First-principles data

formula; symmetry; system; method; remark; result
potassium dioxodithiomolybdate (K2MoO2S2); C2/c; (001) slab, t_film = 4.1 Å; r²SCAN+rVV10; -; ionization energy 5.96 eV
stannite-type CZGS; -; substitutional carbon on the zinc site (C(Zn)), on 1 of 5 sublattice sites; HSE; -; energy of substitution 7.59 eV
In3Te4; R-3m; substitutional boron on the tellurium site (B(Te)) (3-fold site), on 1 of 16 sublattice sites; PET-MAD-S 1.6 (machine-learned potential); doubtful: it includes the strain energy of another functional's geometry; energy of substitution 3.55 eV
Y5PdTe4; I4/m; (100) slab, t_film = 9.5 Å; r²SCAN; -; surface energy 0.87 J/m2
SrWO4; C2/c; Au substituting for W, 1 in 4; HSE; -; "calculated gap between the highest occupied and lowest unoccupied levels 1.476 eV; net magnetic moment of the simulation cell (spin only) 3 μB; maximum atom-resolved spin moment 0.736 μB"
lithium platinate (Li2PtO3); C2/m; (010) slab, t_film = 13.5 Å; HSE; doubtful: it includes the strain energy of another functional's geometry; surface energy 3.54 J/m2
ordered W0.5Mo0.5; P4/nmm; neutral vacant tungsten site (Va(W)) (site 1 of 2), W-rich limit, 32-atom supercell; r²SCAN; doubtful; energy of formation 3.48 eV
Hf2Zr3Rh3; Immm; -; GGA-PBEsol; -; formation energy from the elements -0.57 eV per atom
ordered W0.25Mo0.75C; Pmn21; (100) slab, t_film = 7.2 Å; HSE; doubtful: it includes the strain energy of another functional's geometry; surface energy 3.88 J/m2
Fe2Co3Cu3; P-4m2; substitutional nickel on the cobalt site (Ni(Co)) (next to 4 Co, 4 Cu and 4 Fe), 16.7% Ni-doped; MS2; -; "density of states N(E) averaged over approximately E_F ± 0.4 eV 0.590 states/eV per atom; spin polarization ratio near the Fermi energy -49.83 %; net magnetic moment of the simulation cell (spin only) 20.78 μB; maximum atom-resolved spin moment 2.826 μB"
Ta5Al; P2/m; -; PET-OMat-S (machine-learned potential); -; atomic volume 17.9 Å³ per atom
Mo4Co3; Cmmm; neutral cobalt-on-molybdenum antisite (Co(Mo)) (14-fold site), supercell of 28 atoms; r²SCAN; -; "density of states N(E) averaged over approximately E_F ± 0.4 eV 1.004 states/eV per atom; spin polarization ratio near the Fermi energy -17.03 %; net magnetic moment of the simulation cell (spin only) 21.62 μB; maximum atom-resolved spin moment 1.778 μB"
Sr2IrPtSi2; P-4m2; -; optPBE-vdW; -; density of states N(E) averaged over approximately E_F ± 0.4 eV 0.416 states/eV per atom
SrPb2SnO; P4/mmm; -; SevenNet-l3i5 (machine-learned potential); -; formation energy from the elements -0.79 eV per atom
Sb2Se2Te; R-3m; Fe substituting for Sb, 1 in 14; DFT-LDA; -; "net magnetic moment of the simulation cell (spin only) 4.994 μB; maximum atom-resolved spin moment 3.256 μB"
LaCu4Ga6; P-6m2; neutral Cu vacancy (9-fold site), 33-atom cell; HISS; -; density of states N(E) averaged over approximately E_F ± 0.4 eV 0.268 states/eV per atom